Q: What does r²SCAN give for interstitial Ca in amorphous ZrO2 (charge: +2, configurational average over supercells) (remark: a learned potential made the glass)?
A: The QTAIM charge of Ca at the transition state of migration is 1.52 e, the saddle-point net spin moment for migration is 0.0 Bohr magnetons, the nearest-neighbour distance of Ca at the migration saddle point is 2.10 angstrom and the saddle-point strain energy of the amorphous network during migration is 4.38 eV.

Q: What does RPBE ΔSCF on r2SCAN+rVV10 geometries give for a C atom (bonded to O and Co, and to 3 W of the surface; one of 2 alike) of intact adsorbed CoCp(CO)2 on uncovered (110) face of tungsten (θ = 0.88 nm⁻²) (remark: not checked against measurements; at best metastable, as a reacted form is lower)?
A: The C 1s CLS (ref. C bonded to O and Co in gaseous Co(C5H5)(CO)2, work function of the adsorbate-free surface added) is -3.21 eV.